First-principles data

crystal  symmetry  case  theory  remark  result
the gas-phase dissociation IrBr(CO) → Ir(CO) + Br  -  -  ωB97M-V//ωB97X-D3(BJ)  not checked against measurements  0 K bond dissociation energy 2.89 eV
clean Si0.5Ge0.5(001)-2×1  -  band of the antisymmetric Si-Cl stretch of Cl bonded to Si (one mode per cell) at the reacting site after the step SiH2Cl2(g) → SiHCl2* + H* (at the two atoms of one dimer (bare Si and bare Si)), 2.5 nm² cell  rev-vdW-DF2  the product may have lower forms  average interatomic distance in the bonds that stretch 2.075 angstrom
4H-SiC  P6$_3$mc, hexagonal  defect pair of an oxygen interstitial defect and an oxygen interstitial defect, 4H polytype, charge +1, spin 1/2, about Cs symmetry, nucleus: C with 4 Si at 1.86 to 1.93 Å, 2.93 Å from the atom with the most spin  r2SCAN on HSE06 geometries  this charge is never the stable one; in a test radical the isotropic part was over 25% off the all-electron value  carbon-13 contact hyperfine coupling 15.5 MHz; b(¹³C) (where A∥ = a + 2b) 2.61 MHz
Al$_2$Cu  I4/mcm, tetragonal  unsupported (110) film with a thickness of 3.11 nm, made, 29 atomic layers, both faces Al-terminated and cut 1.35 Å above the next Al layer, 300 K, current along [1-1-1]  PBEsol on rescaled r2SCAN geometries  not checked against measurements  width-normalized ballistic conductance at ΔE$_F$ = -0.2 eV 31.4 G₀/nm; width-normalized ballistic conductance at ΔE$_F$ = -0.1 eV 33.0 G₀/nm; width-normalized ballistic conductance at ΔE$_F$ = +0.1 eV 31.9 G₀/nm; width-normalized ballistic conductance at ΔE$_F$ = +0.2 eV 29.9 G₀/nm
Mg:Hf$_{0.5}$Zr$_{0.5}$O$_2$ in the antipolar Pbca phase, 3.12 cation% Mg, with compensating V_O on 1.56% of O sites  -  stress-free, one quasi-random Zr16Hf15MgO63 cell  r2SCAN+rVV10  -  effective coordination number around O 3.4; d$_{mean}$(O), bond length 2.136 angstrom
gas-phase dissociative electron attachment e⁻ + AlMeBr2 → AlBr2⁻ + CH3  -  -  r2SCAN-D4//ωB97X-D3(BJ)  not checked against measurements  thermochemical threshold E$_{th}$(0 K) 0.97 eV
am-HfO$_2$ with 6.7 F per nm² of surface  -  reaction Hf* + 4 F* + Al(CH3)3(g) → Hf vacancy + HfF3(CH3)(g) + AlF(CH3)2(g) at a top Hf atom (originally bonded to 5 F and 1 O), 1.19 nm² cell  RPBE//r2SCAN+rVV10  r2SCAN+rVV10 missed its lab check on which materials etch; one patch of a glass that a learned potential made; the surface is metastable, as it has a lower form  energy change of the overall reaction per etched atom 1.66 eV
non-crystalline Ga-Zn oxide of metal composition Ga:Zn = 5:1  -  O atom (bonded to 4 Ga at 1.90 to 2.17 Å), defect-free, quenched sample 1  HSE06 on r2SCAN geometries  such values missed their lab check; a learned potential made the glass  nuclear quadrupole coupling constant C_Q of ¹⁷O 2.76 MHz